DFT results

1. Fe2OSe (Cmmm): DFT (PBEsol) a-axis lattice constant 5.423 angstrom, length of lattice vector b 5.439 angstrom, lattice parameter c 3.574 angstrom, ρ_calc 6.509 g/cm^3, mean NN distance 2.096 angstrom, minimum distance from Fe to its nearest neighbors 1.920 angstrom
2. Hf₂TiVN₄ (P2/m), -2.4% biaxial strain in the (001) plane: MACE-MPA-0 (machine-learned potential) total energy per atom referenced to zero strain 15.31 meV per atom, average of the two in-plane principal stresses (tension taken as positive) -10.05 GPa